Computed values

[DFT (r2SCAN)] diamond cubic Si (Fd-3m), Sb on Si's site next to interstitial C, charge -1, Cs symmetry, local vibrational mode: the highest of 3: KE(defect C)/KE(mode) = 0.83, kinetic energy distribution (KED) fraction for one silicon atom 1.79 Å from the defect's carbon = 0.08, kinetic energy distribution (KED) fraction for one silicon atom 1.77 Å from the defect's carbon = 0.07, tilt of the defect C atom's oscillation direction away from ⟨110⟩ = 9 degrees
[DFT (r2SCAN)] θ-Al2O3 (C2/m), interstitial H next to interstitial H, charge 0, Cs symmetry, local vibrational mode: the 2nd highest of 5, mainly a rattling of the whole H2 molecule: fraction of the mode's kinetic energy on the other of the two defect H atoms = 0.49, fraction of the mode's kinetic energy on one of the two H atoms of the defect = 0.45
[DFT (r2SCAN)] 4H-SiC (P63mc, hexagonal), H at an interstitial site adjacent to N on the C site, 4H polytype, charge 0, Cs symmetry, local vibrational mode: the 2nd highest of 4: KE(defect H)/KE(mode) = 0.95, KE(defect N)/KE(mode) = 0.03, vibration angle of the defect's H atom with respect to the c-axis = 63 degrees
[DFT (r2SCAN)] beta-Si3N4, N-on-Si antisite, charge 0, C1 symmetry, local vibrational mode: the highest of 3 found about its light atoms, mostly of atoms other than the defect's N, in a phonon gap (remark: further local modes may be missing): fractional contribution to the mode kinetic energy from the greater contributor of 2 nitrogen atoms 1.46 Å from the defect's nitrogen = 0.13, E_kin(atom)/E_kin(mode) for N at 1.46 Å from the defect N (smaller ratio of 2 such atoms) = 0.13, mode kinetic energy fraction on N at 1.44 Å from the defect's N = 0.10, modal KE fraction (nearby N, higher value of 2) = 0.07, fraction of the mode's kinetic energy on a nearby N atom (smaller contribution of 2 such atoms) = 0.05, fractional contribution to the mode kinetic energy from a Si atom in the neighbourhood of the defect = 0.03
[DFT (r2SCAN)] α-quartz SiO2, native O interstitial adjacent to C on the Si site, charge 0, C1 symmetry, local vibrational mode: the 3rd highest of 5, mainly a stretch of O-O, in a phonon gap: KE(defect O)/KE(mode) = 0.46, mode kinetic energy fraction on O at 1.45 Å from the defect's O = 0.35, KE(defect C)/KE(mode) = 0.09, fractional contribution to the kinetic energy of the mode from one oxygen atom located 1.39 Å from the defect carbon = 0.04, vibration angle of the defect's O atom with respect to the c-axis = 37 degrees
[DFT (r2SCAN)] HfO2 (Pca21), interstitial H, charge +1, C1 symmetry, local vibrational mode: the 3rd highest of 3, a bend or wag of H across its bond to O (remark: may lie within the host's longitudinal optical band): KE(defect H)/KE(mode) = 0.80, fractional contribution to the kinetic energy of the mode from one oxygen atom located 0.97 Å from the defect hydrogen = 0.05
[DFT (r2SCAN)] hexagonal GaN, H at an interstitial site adjacent to Fe on the Ga site, charge +1, C3v symmetry, local vibrational mode: the 2nd highest of 3, a bend or wag of H across its bond to N, 2-fold degenerate: KE(defect H)/KE(mode) = 0.67, fractional contribution to the kinetic energy of the mode from one nitrogen atom located 1.02 Å from the defect hydrogen = 0.23
[DFT (r2SCAN)] InGaZnO4 (P2/m), N on O's site next to a vacancy of In, Ga and Zn ordered in rows, charge +2, C1 symmetry, local vibrational mode: the 2nd highest of 3, an asymmetric O-N-O stretch: KE(defect N)/KE(mode) = 0.64, fractional contribution to the kinetic energy of the mode from one oxygen atom located 1.26 Å from the defect nitrogen = 0.18, fractional contribution to the kinetic energy of the mode from one oxygen atom located 1.27 Å from the defect nitrogen = 0.17